Simulation summary

Formula; Space group; Case; Method; Remark; Result
Cl₂ (one molecule) on hexagonal bilayer SiO₂ (free-standing, no defects); -; -; transition-state theory on r2SCAN+rVV10; "not checked against measurements; rough, by a factor of ten or more; no tunnelling"; "decadic logarithm of the sheet penetration rate (s⁻¹ per opening, from free gas at 1 bar, 25 °C) -22.7; log10 of the frequency factor in s⁻¹ for passage through a single pore from the gas at 1 bar, 25 °C 2.7; decadic logarithm of the sheet penetration rate (s⁻¹ per opening, from free gas at 1 bar, 400 °C) -7.9; log10 of the frequency factor in s⁻¹ for passage through a single pore from the gas at 1 bar, 400 °C 3.3"
the gas-phase dissociation GeF4(thf)⁺ (in loosely held pieces) → GeF3(thf)⁺ + F; -; thf: tetrahydrofuran; ωB97M-V//ωB97X-D3(BJ); not checked against measurements; ΔE_diss(0 K) 2.25 eV
hydrogen-terminated silicon (111) surface (one H per topmost atom) after replacing 0.9 hydrogen atoms per square nanometer with fluorine; -; recoil ejection of SiF from the surface, center-of-mass impulse on SiF along the outward normal, with its Si atom 1.63 Å below the highest atom and 3 Si-Si bonds to the substrate, cell area 1.15 nm², T = 0 K; r2SCAN molecular dynamics; "this method missed its lab check on differences between elements' cohesive energies; the threshold for a recoil of one of its atoms alone could be quite different"; "recoil energy threshold 7.70 eV; ratio of threshold recoil energy to frozen-atom removal energy 1.22"
ZnInGaO₄; R3m; substitutional Sn on the Zn site; r2SCAN with HSE06 band edges + a hydrogenic model with r2SCAN's band mass; the host's gap may be too narrow; "double donor level (+/2+) above E_v 2.92 eV; double donor level (+/2+) below E_c 0.11 eV; donor level (0/+) above E_v 3.00 eV; donor level (0/+) below E_c 0.03 eV"
loss of one S atom from S(OH) to give OH in the gas phase; -; -; PBE0-D3(BJ)//ωB97X-D3(BJ); not checked against measurements; bond dissociation energy at 0 K 3.31 eV
additional Na atom in BPSG containing three B and two P atoms for every 14 Si atoms; -; charge state +1, averaged over cells; r2SCAN+rVV10 on r2SCAN geometries; "not checked against measurements; the glass is a bond-switching model"; diffusion barrier for 10 Å of travel starting at the global-minimum site 1.25 eV
wurtzite-type GaN(0001) capacitor with N-terminated ZrN(111) electrodes at zero bias; -; MFM stack with abrupt interfaces, single-domain FE of 8 cation layers, rock-salt-phase ZrN strained to the FE lattice; RPBE on r2SCAN+rVV10 geometries; "the same calculation in r2SCAN+rVV10 missed its lab check; carriers spilled into the film in r2SCAN+rVV10, so barriers and fields reflect a pinned band edge, not the interface; includes any change in the interface's bonding"; n-type SBH difference between polarization states (away from minus toward the electrode) -1.11 eV
AlN; -; Ru at an interstitial site, atoms exchanged with reservoirs of the pure elements; HSE06; "a lower state may be missing; not converged with the cell's size; a hybrid suits this metal reservoir poorly; not checked against measurements"; E_form at the VBM (q = -2) 17.96 eV
rutile SnO₂; P4₂/mnm; substitutional Rh on the Sn site; r2SCAN with HSE06 band edges; -; "zero-phonon line for electron capture in charge state +1 1.43 eV; Franck–Condon relaxation energy on electron trapping by the +1 charge state 0.55 eV; mean phonon energy ħω for electron capture at q = +1 76 meV; lower bound on the Huang–Rhys factor S for electron capture in charge state +1 7.2; classical ΔE_b for nonradiative electron capture at charge +1 0.36 eV; full width at half maximum of the emission band at 300 K for electron capture at charge +1 0.50 eV"
gas-phase reaction WCl5 + SiH4 → WHCl4 + SiH3Cl; -; -; ωB97M-V//PBE0-D3(BJ); "not checked against measurements; spin-orbit coupling is treated only roughly"; "reaction enthalpy ΔH_r at T = 298 K -0.7 kJ mol⁻¹; Gibbs free energy of reaction at 298 K and 1 bar -11 kJ mol⁻¹; Gibbs free energy of reaction at 500 K and 1 bar -18 kJ mol⁻¹; Gibbs free energy of reaction at 700 K and 1 bar -25 kJ mol⁻¹"
HfCuSi; Pnma; r²SCAN geometry, b < a < c setting; r2SCAN + SOC; -; ballistic conductance per unit area across the (111) plane 0.391 ×10¹⁵ S/m²
β-Si3N4(0001) with 6.0 NH2 and 6.0 NH per nm²; -; "F atom (bonded to Si of the surface; accepting an H bond from N) of reacted MoF6 (split into F5H2MoN (with NH2 from the slab, with no bond to the surface) and F (on Si)), coverage 0.67 per nm²"; r2SCAN ΔSCF on r2SCAN+rVV10 geometries; "its lab check passed, but had no case like this; other products may be lower"; F 1s binding energy (referenced to the vacuum level of the adsorbate-free surface, calibrated to one measured line) 689.73 eV
CoSi₂; Fm-3m; vacancy-mediated migration of Ag, substituting for Co, as a complex with a vacant Co site; r²SCAN; -; "Bader charge on Ag in the most stable configuration -0.82 e; m_Ag, lowest-energy state 0.0 μ_B; relaxation volume in the lowest-energy state 7.2 Å³; d_min(Ag-Si) in the lowest-energy configuration 2.51 Å"
amorphous phase of In-Ga-Zn-O with 5:1:6 cation stoichiometry; -; "O atom (neighbours Zn at 1.96 Å (which has 4 O), Zn at 1.99 Å (4 O), In at 2.05 Å (5 O); 3.53 Å from the defect) at an O vacancy (charge 0; the missing O was bonded to 2 In and 1 Ga; nearest metals Ga at 1.5 Å, In at 1.8 Å, Zn at 3.2 Å, In at 3.3 Å and Zn at 3.4 Å), broadening of 1 eV, energy axis shifted so the ZnO peak matches experiment"; r2SCAN with half a core hole; "such values missed their lab check; a learned potential made the glass; includes a lasting rearrangement of the glass"; O K-edge NEXAFS peak position (5th of 5) 544.8 eV
monoclinic HfO₂; P2₁/c; Ag at an interstitial site, atoms exchanged with reservoirs of the pure elements; rev-vdW-DF2 with HSE06 band edges; "a lower state may be missing; not checked against measurements"; "midgap formation energy 4.37 eV; most stable charge state with the Fermi level at midgap 1 e"
ZrSiO4; I41/amd; In on Zr's site; DD-RSH-CAM; -; "minimum In–O interatomic distance in charge state +1 2.08 Å; off-center distance of the In dopant, charge state +1 0.27 Å; minimum In–O interatomic distance in charge state 0 2.13 Å; off-center distance of the In dopant, charge state 0 0.14 Å; minimum In–O interatomic distance in charge state -1 2.18 Å; off-center distance of the In dopant, charge state -1 0.00 Å"
otherwise Cl-terminated Si(001)-(2×1); -; reaction Cl* + H* → HCl(g) (recombinative desorption) at the two atoms of one dimer (Si-Cl and Ge-H), slab model with a 2.36 nm² lateral cell; ωB97M-V//r2SCAN+rVV10 with a CCSD(T) cluster correction; r2SCAN+rVV10 missed its lab check on barriers; "E_act 2.25 eV; E_b,rev referenced to the adsorbed products 0.13 eV; overall energy barrier including desorption (largest rise from any state to a later one) 2.65 eV"
monoclinic (P21/c) HfO2 with Gd on 12.5% of the cation sites, Si on 6.25% of the cation sites and compensating vacancies on 3.12% of the O sites; -; stress-free, one quasi-random Hf26Gd4Si2O62 cell; r2SCAN+rVV10; -; "effective coordination number of Gd 6.6; d_mean(Gd), bond length 2.294 Å; effective coordination number of Hf 6.3; d_mean(Hf), bond length 2.113 Å; effective coordination number of Si 4.0; d_mean(Si), bond length 1.656 Å"
amorphous MgSiO3; -; reaction Si-O + HF → Si-F + H-O of one molecule with one Si-O bond, at one 1.62 Å bond picked as typical, with the attacked Si bonded to 4 O, and the leaving O to 1 Si and 2 Mg at angles of 98° and 130° to the bond; rev-vdW-DF2 on r2SCAN+rVV10 geometries; "barely checked against measurements; a learned potential made the glass; other bonds change too; probably about 0.2 eV too low, to judge by coupled cluster on molecules; the search is unsure in glasses with a metal; the highest of 2 saddles; includes the molecule's move from another atom, where it may react more easily"; activation energy relative to the molecule's lowest-energy state next to the bond 2.50 eV
electron-impact fragmentation of GeCl(OH) gas into the cation Ge(OH)⁺ and the atomic anion Cl⁻; -; -; ωB97M-V//ωB97X-D3(BJ); not checked against measurements; thermodynamic threshold (T = 0 K) 7.49 eV
RuCp2 adsorbed on fluorinated monoclinic ZrO2(-111), with 18.0 F per nm²; -; 0.75 intact molecules per nm²; r2SCAN+rVV10; "the surface is metastable, as it has a lower form; a bond of the surface opens"; "energy cost of deforming the surface to its adsorbed geometry 2.54 eV; adsorbate deformation energy 0.29 eV; interaction energy between the distorted adsorbate and distorted surface -3.53 eV; nonlocal dispersion contribution to the adsorption energy -0.35 eV"
decomposition of surface-bound CH₃CH₂CH to surface-bound CH₃CH₂C and hydrogen adatom on Co(0001); -; -; RPBE//rev-vdW-DF2; not checked against measurements; reaction energy at infinite separation of the adsorbed species -0.51 eV
pristine Ru(0001); -; reaction HfCp(OMe)3 → Hf(C5H5)(OMe)2* + OMe* (HfCp(OMe)3 = (cyclopentadienyl)trimethoxohafnium), 1.01 nm² of surface per supercell; optB88-vdW//r2SCAN+rVV10; not checked against measurements; reaction energy from the separated reactants to the adsorbed products, with the surface annealed -2.30 eV
Si₄O₅N₂-on-silicon system with (001) substrate orientation; -; "Si atom (bonded to 1 O at 1.65 Å and 3 Si at 2.35 to 2.37 Å; 4.1 Å from the defect's centre; 2.3 Å into the Si from the interface) at interstitial H (charge -1; 0.7 Å into the Si from the interface) in a stack"; r2SCAN ΔSCF on HSE06 geometries; "atoms' shifts narrowly missed their lab check; one small model of the interface; the frozen core made Si's shifts 12% too large in test molecules"; Si 2p BE shift vs. the same atom without the defect -0.27 eV